{"formula": "amorphous SiO2 with 4.1 OH per nm²", "case": "reaction O-H* + Hf(OtBu)4 → O-Hf(OtBu)3* + tBuOH (Hf(OtBu)4 = tetrakis(tert-butoxo)hafnium) at a full inhibitor layer of (dimethylamino)trimethylsilane (bound by SiMe3(NMe2) + H* → SiC3H9* + C2H7N; 2.8 per nm²), less one molecule per cell,, 1.45 nm² cell, gas at 10 Pa", "xc": "transition-state theory on HSE06-D3(BJ)//r2SCAN+rVV10", "remark": "not checked against measurements; one patch of a glass that a learned potential made; the slab has a lower form; with estimated vibrations", "log10(r_net / s⁻¹) per site at 150 °C, competing reactions neglected": -3.8, "log10(r_net / s⁻¹) per site at 250 °C, competing reactions neglected": -4.3, "log10(r_net / s⁻¹) per site at 350 °C, competing reactions neglected": -4.6}
{"formula": "the reaction RhO2* → RhO* + O* on Rh(111)", "xc": "harmonic transition-state theory on rev-vdW-DF2", "remark": "this method missed its lab check on barriers", "log10 k_f(200 °C) in s⁻¹": 10.4, "log10 k_f(300 °C) in s⁻¹": 10.9, "log10 k_f(400 °C) in s⁻¹": 11.2, "log10 of the reverse rate constant in s⁻¹ at 300 °C, per site at unit coverages": 11.8}
{"formula": "gas-phase dissociation In(NEtMe)2⁻ → In(NEtMe) + NEtMe⁻", "xc": "ωB97M-V//ωB97X-D3(BJ)", "remark": "not checked against measurements", "dissociation energy D_0 [eV]": 2.05}
{"formula": "amorphous oxide with a metal composition of In:Ga:Zn = 1:4:1", "case": "O atom (bonded to 2 In and 2 Ga; to 2 In and 1 Ga without the defect; 3.16 Å from the defect) at an O vacancy holding two H (charge +2; as one H on metal and a hydroxyl; the missing O was bonded to 3 Ga; nearest metals Ga at 1.8 Å, Ga at 2.4 Å, Ga at 2.8 Å, Ga at 2.9 Å and Ga at 3.1 Å)", "xc": "DFT (r2SCAN)", "remark": "not checked against measurements; a learned potential made the glass; without the cell's charged background, about 0.2 eV higher per unit of positive charge; with the core hole its sign may differ", "initial-state O 1s core-level shift (CLS) from the mean O binding energy in the defect-free film [eV]": 0.48, "initial-state contribution to the O 1s binding energy shift, referenced to the same atom with no defect present [eV]": 1.01}
{"formula": "the reaction SiC* → C* + Si* on Al-terminated θ-CuAl2(001)", "xc": "harmonic transition-state theory on RPBE//rev-vdW-DF2", "remark": "the saddle has no imaginary mode on a rigid slab", "log10 k_f(200 °C) in s⁻¹": 5.7, "log10 k_f(300 °C) in s⁻¹": 6.9, "log10 k_f(400 °C) in s⁻¹": 7.7, "log10 of the reverse rate constant in s⁻¹ at 300 °C, per site at unit coverages": 2.6}
{"formula": "L10 PtZn", "case": "(110) surface orientation, [001] transport direction, no grain boundaries, purely diffuse surface scattering", "xc": "r2SCAN + a Boltzmann size-effect model", "remark": "not checked against measurements; its bulk resistivity comes from a calculation that missed its lab check", "resistivity of a 5 nm wide square wire at 295 K [uOhm cm]": 18.0, "resistivity of a 10 nm wide square wire at 295 K [uOhm cm]": 10.3, "resistivity of a 20 nm wide square wire at 295 K [uOhm cm]": 6.35}
{"formula": "adlayer of atomic Si on Si-terminated PtSi(011) (axes b < a < c)", "case": "slab cell with a surface area of 1.58 nm²", "xc": "RPBE//rev-vdW-DF2", "remark": "not checked against measurements; the surface itself rearranges; lies above a mixture of thinner and denser layers in rev-vdW-DF2", "mean reaction energy per adsorbate for forming the adlayer from SiH4(g) and H2(g), at 7.6 nm⁻² [eV]": 0.13}
{"formula": "non-crystalline InGaZnO4", "case": "In atom (with a share of the trapped electrons; neighbours O at 2.07, 2.17 and 2.19 Å; nearest metal Ga at 2.66 Å; 1.62 Å from the defect) at an O vacancy (charge 0; the missing O was bonded to 1 In, 1 Ga and 1 Zn; nearest metals In at 1.6 Å, Ga at 1.7 Å, Zn at 2.2 Å, Zn at 3.0 Å and Ga at 3.6 Å)", "xc": "LAK ΔSCF on r2SCAN geometries", "remark": "not checked against measurements; a learned potential made the glass", "In 3d XPS binding energy shift vs. the mean over In atoms in the defect-free film [eV]": 0.18}
{"formula": "Si:Hf0.5Zr0.5O2, monoclinic P21/c, with Si on 6.25% of cation sites and uncompensated V_O on 3.12% of O sites", "case": "cell and ions relaxed to zero stress, single Hf15Zr15Si2O62 SQS cell", "xc": "r2SCAN+rVV10", "remark": "not checked against measurements", "mean static dielectric constant at fixed strain": 19.1, "⟨ε_∞⟩": 4.98, "lowest principal low-frequency permittivity at constant strain, electronic plus ionic": 16.2, "intermediate principal static dielectric constant (strain-clamped)": 19.6, "largest principal low-frequency dielectric constant, clamped (fixed strain)": 21.5}
{"formula": "the gas-phase dissociation SiHCl2Br⁻ → SiHClBr⁻ + Cl", "xc": "ωB97M-V//ωB97X-D3(BJ)", "remark": "not checked against measurements", "dissociation energy D_0 [eV]": 2.83}
{"formula": "isolated Ru adatom at the A-type step (square microfacet) of Ru(0001), with every third edge site occupied by Mg", "xc": "DFT-PBEsol", "remark": "the adatom is metastable, as it's lower once it enters or rearranges the surface; the added element's arrangement is assumed", "d(Ru)_min at the bottom of the step [Å]": 2.45, "AIM atomic charge at the step's foot [e]": -0.05, "Hirshfeld local magnetic moment magnitude at the bottom of the step [Bohr magnetons]": 0.00}
{"formula": "zinc blende GeSi", "sg": "F-43m, #216", "case": "manganese on the germanium site, ordered structure, neutral charge state, 3 unpaired electrons", "xc": "DFT (r2SCAN)", "remark": "rough, as its electronic state depends on the k-points", "distance between Mn and its nearest Si neighbour [Å]": 2.39, "k_stretch(Mn–Si) for the nearest Si [eV/Å²]": 7.6, "distance from Mn to each of its 2nd to 4th closest Si neighbours [Å]": 2.42, "Mn–Si stretching force constant for the 2nd to 4th nearest Si atoms [eV/Å²]": 5.9}
{"formula": "third transition state (TS3) on the pathway in which OH⁻ attacks GeH(OH)2-SiH3 (a cluster representing SiGe) in water and cleaves its Ge–Si bond", "case": "3 further explicit waters, etchant at 1 mol/L, associative path; at this point: H transfer", "xc": "ωB97M-V/SMD//B3LYP-D4", "q_IAO(central Ge) [e]": 1.46, "partial charge on the leaving silicon from intrinsic atomic orbital analysis [e]": -0.03}
{"formula": "Mo2N", "sg": "I41/amd", "case": "Au on N's site", "xc": "DFT (r2SCAN)", "remark": "not checked against measurements; the host's order may not be its lowest; the perfect host can distort, which makes this less sure", "Au impurity formation energy, referenced to bulk Au and N2 [eV]": 7.15}
{"formula": "reaction AlH3(N(CH3)3)* → AlH2(N(CH3)3)* + H* on Al/Sc-terminated Al3Sc(111) precovered with 16.4 Al per nm²", "case": "slab cell with a surface area of 1.16 nm²", "xc": "harmonic transition-state theory on r2SCAN+rVV10//rev-vdW-DF2", "remark": "the same calculation in rev-vdW-DF2 missed its lab check on clean surfaces' barriers; the barrier may be too high, as the path starts above the reactants' lowest state; the surface itself rearranges; may be too fast, as any rise to the separated fragments isn't counted", "log10 γ at 300 °C, γ = reaction probability per gas-surface collision": 0.0}
{"formula": "the gas-phase oxidative addition RhCl(CO)2 + SiH2Cl2 → Rh(SiH2Cl)Cl2(CO)2", "xc": "transition-state theory with Eckart tunneling on PW6B95-D3(BJ)//ωB97X-D3(BJ)", "remark": "the same calculation in ωB97M-V missed its lab check on rates; overstated, as the saddle lies below the reactants; may be far slower at low pressure", "log₁₀[k_∞(100 °C)/(cm³ molec⁻¹ s⁻¹)]": -11.2, "log₁₀[k_∞(200 °C)/(cm³ molec⁻¹ s⁻¹)]": -12.1, "log₁₀[k_∞(300 °C)/(cm³ molec⁻¹ s⁻¹)]": -12.7, "log₁₀[k_∞(400 °C)/(cm³ molec⁻¹ s⁻¹)]": -13.1}
{"formula": "m-ZrO2(-111) hydroxylated with 4.5 bridging OH nm⁻²", "case": "HfCl4 adsorbed on a full inhibitor layer of butylphosphonic acid (bound by BuPO3H2 + OH* → PC4H10O3* + H2O; 4.5 per nm²), in-plane cell area 1.33 nm²", "xc": "transition-state theory on HSE06-D3(BJ)//r2SCAN+rVV10", "remark": "not checked against measurements; the reference layer relaxed to a lower form; with estimated vibrations", "Arrhenius E_a for molecular desorption at 250 °C [eV]": 1.41, "log10(k_des/s⁻¹) for molecular desorption at 150 °C": 0.4, "log10(k_des/s⁻¹) for molecular desorption at 250 °C": 3.7, "log10(k_des/s⁻¹) for molecular desorption at 350 °C": 5.8}
{"formula": "diamond cubic Si", "sg": "Fd-3m", "case": "Ge on Si's site next to interstitial C, charge +1, spin 1/2, about Cs symmetry, nucleus: Si with 4 Si at 2.34 to 2.36 Å, 3.28 Å from the atom with the most spin, mean of 2 alike", "xc": "r2SCAN on HSE06 geometries", "remark": "sensitive to the k-mesh", "N↑ − N↓ in the atom's Voronoi cell [electrons]": 0.036}
{"formula": "WO2I2 adsorbed on the W (110) facet", "xc": "optB88-vdW//rev-vdW-DF2", "remark": "the same calculation in rev-vdW-DF2 missed its lab check; some starts fell apart, so it may be short-lived", "energy of adsorption (negative = exothermic) [eV]": -5.29, "E_f (vs. W(s), HI(g), H2O(g), H2(g)) [eV]": -6.41}
{"formula": "NbSi2", "sg": "P6_222, #180", "case": "niobium vacancy defect", "xc": "DFT (r2SCAN)", "remark": "not checked against measurements; a lower path may exist", "activation volume of migration in the basal plane [Å³]": 9.3, "ν* (Vineyard), ⊥ c [THz]": 45, "unstable-mode frequency (magnitude) at the saddle point for a jump in the ab plane [THz]": 1.3}
{"formula": "hydrogen-terminated Ge(001)-2×1 surface, in-plane strain −1.5% (positive = tensile)", "case": "reaction H* + H* → H2(g) (recombinative desorption) at the two atoms of one dimer (Ge-H and Ge-H), in-plane supercell area 2.48 nm²", "xc": "RPBE//r2SCAN+rVV10", "remark": "not checked against measurements", "overall reaction energy, products separated [eV]": 0.84, "ΔE_rxn (adsorbed products, before desorption) [eV]": 0.86, "desorption energy of the gas-phase product [eV]": -0.02}
{"formula": "glassy Si3N4", "case": "reaction Si-N + HF → Si-F + H-N of one molecule with one Si-N bond, for one representative 1.74 Å Si–N bond, attacked Si coordinated by 4 N, leaving N by 3 Si, at 109° and 130° to the breaking bond", "xc": "PBE0-D3(BJ) on r2SCAN+rVV10 geometries", "remark": "a learned potential made the glass", "calculated Γ-point band gap of the cell before the molecule is introduced [eV]": 4.89}
{"formula": "amorphous TiO2", "case": "reaction Ti-O + H2O → Ti-OH + H-O of one molecule with one Ti-O bond, at one 1.92 Å bond picked for a low transition state, with the attacked Ti bonded to 5 O, and the leaving O to 3 Ti at angles of 105° and 114° to the bond, at the transition state", "xc": "r2SCAN+rVV10", "remark": "a learned potential made the glass; other bonds change too; the attacked bond doesn't fully break", "net charge on the attacked Ti by Bader partitioning [e]": 2.30, "Bader charge q(O) of the leaving atom [e]": -1.30, "AIM charge on the oxygen atom from the reactant molecule [e]": -1.26, "Bader charge on the transferred H atom [e]": 0.66}
{"formula": "the gas-phase dissociative electron attachment e⁻ + NiCpH → NiH⁻ + Cp", "xc": "B2GP-PLYP-D3(BJ)//ωB97X-D3(BJ)", "remark": "not checked against measurements; a ground state's spin is unsure", "0 K thermochemical threshold energy [eV]": 2.75}